First-principles data

Within r2SCAN+rVV10, AuPSr$_2$ (Fm-3m) is found to have a heat of formation of -1.03 eV atom⁻¹. Within GGA-PBEsol, N$_3$Sc$_4$ (R-3m) is found to have a ρ$_{el}$-ph (T = 300 K, lowest-resistivity direction) of 12.70 uOhm cm, a ratio of the largest to the smallest principal resistivity of 7.23, a Ziman resistivity ρ$_e$-ph at T = 77 K of 0.61 uOhm cm, a phonon-limited temperature coefficient of resistivity α (300 K) of 0.501 % per K, a Drude scattering time τ at 300 K of 30.3 fs and a DFT-PBEsol intraband plasma frequency of 3.01 eV.